formula, symmetry, case, lab value, theory, result
KRh2P2, I4/mmm, -, -, PBE, density 4.98 g/cm³; energy above competing phases -124 meV/atom; cohesive energy 4.62 eV/atom; states at Fermi level 0.30 per eV per atom
CsNaSe, P4/nmm, -, -, r2SCAN, density 3.85 g/cm³; energy above competing phases -46 meV/atom; cohesive energy 2.75 eV/atom
Fe2NBr2, I4/mmm, -, -, r²SCAN+rVV10, density 4.94 g/cm³; energy above competing phases 193 meV/atom; cohesive energy 3.82 eV/atom; states at Fermi level 0.62 per eV per atom
InAuCd2Se4, I-4, -, -, r²SCAN+rVV10, density 6.37 g/cm³; energy above competing phases 72 meV/atom; cohesive energy 3.01 eV/atom
Pt2LiSe3, P-3m1, -, -, vdW-DF-cx, density 8.69 g/cm³
ordered RbIn0.5Al0.5H2, Pmma, -, -, r2SCAN, density 2.92 g/cm³; energy above competing phases 57 meV/atom; cohesive energy 2.35 eV/atom
ThTeSe2, P21/m, -, -, r²SCAN+rVV10, density 6.98 g/cm³; energy above competing phases 51 meV/atom; cohesive energy 5.04 eV/atom
B35 SnCo, -, -, -, r2SCAN, density 8.88 g/cm³
IrZnF7, Imma, -, -, r2SCAN, density 4.77 g/cm³; energy above competing phases -2 meV/atom; cohesive energy 3.60 eV/atom
Cs2TcCl6, Fm-3m, -, -, r2SCAN, density 3.44 g/cm³; energy above competing phases -181 meV/atom; cohesive energy 3.44 eV/atom
ZnCd2Hg3Ce, Fmm2, -, -, PBE, density 10.46 g/cm³; energy above competing phases 74 meV/atom; cohesive energy 1.22 eV/atom; states at Fermi level 1.15 per eV per atom
HfB, C2/m, -, "HfB (cubic, Fm-3m): density = 12.8 g/cm³ (theoretical density)", PBE, density 11.99 g/cm³; energy above competing phases 30 meV/atom; cohesive energy 7.06 eV/atom; states at Fermi level 0.51 per eV per atom
LaI3, P21/m, -, "LaI3 (Cmcm): density = 5.63 g/cm³, cohesive energy = 3.67 eV per atom (heats of formation)", r2SCAN, density 4.83 g/cm³; energy above competing phases 13 meV/atom; cohesive energy 3.69 eV/atom
VCrO3, R-3, -, -, r²SCAN+U, density 5.05 g/cm³; energy above competing phases 1 meV/atom
NaGd4As3S2, R-3m, -, -, r²SCAN+rVV10, density 6.35 g/cm³; energy above competing phases 74 meV/atom; cohesive energy 5.19 eV/atom; states at Fermi level 0.05 per eV per atom
Al2ThLa, Amm2, ISPIN = 1, -, r2SCAN, density 6.26 g/cm³; cohesive energy 4.61 eV/atom; states at Fermi level 1.101 per eV per atom